DFT results

| formula | symmetry | case | theory | remark | result |
|---|---|---|---|---|---|
| h-BN | P63/mmc | In on B's site | r²SCAN+rVV10 with HSE06 band edges | a further charge may be stable | maximum stable charge state 1 e; lower limit of the stable charge states -2 e |
| ScAl7N8 | Cm | interstitial Cr, an ordered alloy | HSE06 | a lower state may be missing; this method missed its lab check | maximum stable charge state 3 e; lower limit of the stable charge states -1 e |
| alpha-quartz GeO2 | P3121 | Ta on Ge's site | DD-RSH-CAM | this method missed its lab check | maximum stable charge state 1 e; lower limit of the stable charge states -1 e |
| AlSb | F-43m | Si on Sb's site | HSE06 | not checked against measurements | maximum stable charge state 0.00 e; lower limit of the stable charge states -1 e |
| HfZrO4 | No. 2 | Na on the Zr site, ordered phase of the alloy | HSE06 | - | maximum stable charge state 1 e; lower limit of the stable charge states -3 e |
| α-Si3N4 | - | H on the N site, Wyckoff 2a site, 3-fold coordinated by Si, mean neighbour distance 1.73 Å | DD-RSH-CAM | a further charge may be stable | maximum stable charge state 2 e |
| zinc-blende GeSi | F-43m | interstitial Na | DD-RSH-CAM | a lower state may be missing; this method missed its lab check | maximum stable charge state 1 e; lower limit of the stable charge states 0.00 e |
| zinc-blende InSb | F-43m | interstitial Zn | r²SCAN+rVV10 with HSE06 band edges | a lower state may be missing; a further charge may be stable; this method missed its lab check | maximum stable charge state 2 e; lower limit of the stable charge states 0.00 e |
| ferroelectric LiNbO3 | - | P on the O site | DD-RSH-CAM | a further charge may be stable; this method missed its lab check | maximum stable charge state 5 e; lower limit of the stable charge states -1 e |
| β-Ga2O3 | - | Ce on the Ga site, at the 4i position with 6 O nearest neighbours at 2.00 Å on average | HSE06 | a further charge may be stable; not checked against measurements | maximum stable charge state 1 e; lower limit of the stable charge states 0.00 e |
| Dy2O3 | No. 206 | Ti on the Dy site, Wyckoff 8a site, 6-fold coordinated by O, mean neighbour distance 2.28 Å | DD-RSH-CAM | this method missed its lab check | maximum stable charge state 1 e; lower limit of the stable charge states -1 e |
| GeSi3 | No. 115 | Ru in an interstitial position, ordered phase of the alloy | HSE06 | a lower state may be missing; this method missed its lab check | maximum stable charge state 1 e; lower limit of the stable charge states 0.00 e |
| sinoite (Si2ON2) | - | Nb on the Si site | r²SCAN with HSE06 band edges | this method missed its lab check | maximum stable charge state 1 e |
| wurtzite GaN | P63mc | interstitial Cu | DD-RSH-CAM | a lower state may be missing; this method missed its lab check | maximum stable charge state 2 e; lower limit of the stable charge states 0.00 e |
| diamond cubic Si | No. 227 | substitutional Na | HSE06 | - | maximum stable charge state 1 e |
| α-quartz SiO2 | - | Cr on the Si site | HSE06 | a charge may not be stable; the carriers may be the host's own; this method missed its lab check | maximum stable charge state 2 e |
| ferroelectric orthorhombic ZrO2 | - | Sr on the Zr site | r²SCAN with HSE06 band edges | a further charge may be stable | maximum stable charge state 0.00 e; lower limit of the stable charge states -2 e |
| rocksalt MgO | - | In on the Mg site | DD-RSH-CAM | a lower state may be missing; a further charge may be stable; this method missed its lab check | maximum stable charge state 1 e; lower limit of the stable charge states -1 e |
| monoclinic HfO2 | No. 14 | Cd on the Hf site | HSE06 | - | maximum stable charge state 2 e; lower limit of the stable charge states -2 e |
| 2H-WSe2 | - | Sn on the Se site | HSE06 | a charge may not be stable | maximum stable charge state 1 e |
| tetragonal SnO | - | Nb on the Sn site | HSE06 | a charge may not be stable; this method missed its lab check | maximum stable charge state 2 e |
| cristobalite-like GeSe2 | No. 122 | vanadium on the Ge site | r²SCAN+rVV10 with HSE06 band edges | a further charge may be stable; this method missed its lab check | maximum stable charge state 1 e |
| ZnInGaO4 | No. 160 | Se on the O site, 3a site, nearest neighbours 1 Ga + 3 Zn, d_avg = 1.98 Å | r²SCAN with HSE06 band edges | a lower state may be missing; a further charge may be stable | maximum stable charge state 6 e; lower limit of the stable charge states 0.00 e |
| 3C-SiC | No. 216 | Co on the C site | HSE06 | a further charge may be stable; this method missed its lab check | maximum stable charge state 2 e; lower limit of the stable charge states 0.00 e |
| CaF2 | Fm-3m | interstitial Zn | r²SCAN with HSE06 band edges | a lower state may be missing; a further charge may be stable | maximum stable charge state 2 e; lower limit of the stable charge states -2 e |
| zinc-blende AlP | F-43m | interstitial B | HSE06 | a lower state may be missing; this method missed its lab check | maximum stable charge state 3 e; lower limit of the stable charge states -1 e |
| B adatom defect in free-standing monolayer WS2 (2H phase) | - | - | HSE06 | - | highest stable charge state 1 e; lower limit of the stable charge-state range -1 e |
| B-Nb2O5 | - | Sn on the Nb site | HSE06 | the carriers may be the host's own; a charge may not be stable; not checked against measurements | maximum stable charge state 1 e |
| 3R-MoS2 | - | Sb on the Mo site | r²SCAN+rVV10 with HSE06 band edges | this method missed its lab check | maximum stable charge state 0.00 e; lower limit of the stable charge states -1 e |
| B-Ta2O5 | - | H in an interstitial position | HSE06 | a lower state may be missing; not checked against measurements | maximum stable charge state 1 e; lower limit of the stable charge states -1 e |
| InAl7N8 | No. 8 | Ti on the In site, ordered phase of the alloy | DD-RSH-CAM | a further charge may be stable; this method missed its lab check | maximum stable charge state 1 e; lower limit of the stable charge states 0.00 e |
| rutile SnO2 | No. 136 | Cu on the Sn site | DD-RSH-CAM | this method missed its lab check | maximum stable charge state 1 e; lower limit of the stable charge states -2 e |